Calculated properties

compound, symmetry, system, theory, remark, result
Cs2 I6 Li1 V1, "P3̄m1, no. 164", uniaxial strain ε = +3% along [0001], SevenNet-0 (machine-learned potential), -, ΔE vs. the undeformed cell 2.371 meV atom⁻¹; uniaxial stress (tension positive) 0.637 GPa
Ca4 Cl1 Sb1 Se2, "I4/mmm, no. 139", lattice parameters set to Ca₄AsSe₂Cl values, MACE-MPA-0 (machine-learned potential), -, bulk modulus K 52 GPa
Al4 Co5 Ni1 Ti2, "I4/mmm, no. 139", -, r²SCAN, -, electronic density of states near the Fermi level (within about 0.4 eV) 0.671 states/eV per atom; G_VRH 75.93 GPa; polycrystalline Young's modulus (Hill) 201.3 GPa; stiffness matrix element C11 341.5 GPa; stiffness matrix element C12 77.53 GPa; stiffness matrix element C13 153.0 GPa
Co7 V1, "P6̄m2, no. 187", -, PBEsol, doubtful; without LO-TO splitting, maximum zone-center phonon frequency (no LO-TO splitting) 296 cm-1
Hf1 S4 Sn1, "P3̄m1, no. 164", -, r2SCAN+D3(BJ), -, theoretical smallest direct gap 2.059 eV
Al1 Ga4 In1 N6, "P3, no. 143", "-1.5% strain along [0001], no Poisson relaxation", r²SCAN, -, median optical excitation energy 8.082 eV; ΔE vs. the undeformed cell 3.352 meV atom⁻¹; uniaxial stress (tension positive) -5.494 GPa
Cd2 Mg1 S6 Zn3, "P3m1, no. 156", "(112̄0) biaxial strain, ε = +1%", HSE06, -, lattice constant a 3.985 Å; unit-cell parameter c 19.77 Å; ρ 3.931 g/cc; average nearest-neighbor distance ⟨d_NN⟩ 2.413 Å; shortest S nearest-neighbour distance 2.354 Å; longest center-to-vertex distance in the S coordination polyhedron 2.551 Å
B2 S4 Sr1, "R3̄, no. 148", -, PBEsol, -, ΔE_f -0.95 eV atom⁻¹
Bi1 Se1 Te1 Tl1, "P6̄m2, no. 187", -, BEEF-vdW, -, electron band mass 0.13 m0
Al12 Hf3 Nb1, "Im3̄m, no. 229", -, PBEsol, -, optical reflectivity at a wavelength of 589 nm 51.06 %; n(589 nm) 2.724; absorption index k at 589 nm 2.898; n(193 nm) 1.030; absorption index k at 193 nm 2.689
Al1 Ir6 Zn5, "Immm, no. 71", uniaxial strain ε = +2% along [100], HSE06, -, theoretical energy gap 0.00 eV
Co1 Pd1 Si1, "P4/nmm, no. 129", -, LDA, doubtful: it includes the strain energy of another functional's geometry, ΔE_f -0.62 eV atom⁻¹